1. formation of HfSi(s), 4 HBr(g) and 4 HCl(g) from HfBr₄(g), SiCl₄(g) and 4 H₂(g): rev-vdW-DF2 (remark: this method missed its lab check, putting depositions too far uphill) electronic reaction energy 6.85 eV, reaction free energy with each gas at 1 bar (200 °C) 5.35 eV, reaction free energy with each gas at 1 bar (300 °C) 5.04 eV, reaction free energy with each gas at 1 bar (400 °C) 4.75 eV
2. tantalum nitride (TaN) in P6̄m2, Cr(Ta) defect, rich limits set by the pure elements or spontaneous vacancies, ignoring other compounds: optB86b-vdW on r²SCAN geometries (remark: not checked against measurements) solution energy (Ta-rich, Cr from bulk Cr) 2.02 eV, solution energy (N-rich, Cr from bulk Cr) -0.65 eV